DFT results

YAlInN3 (P3m1) / MACE-MPA-0 (machine-learned potential) / Hill shear modulus 68.02 GPa / VRH Young's modulus 179.6 GPa / C11 277.7 GPa / C12 135.1 GPa / C13 89.62 GPa / C33 310.7 GPa
ZrSn3S8, atomically thin sheet, uniaxially strained in-plane by -0.75%, normal to a shortest lattice vector / PBE0@PBE / theoretical minimum vertical band gap 2.826 eV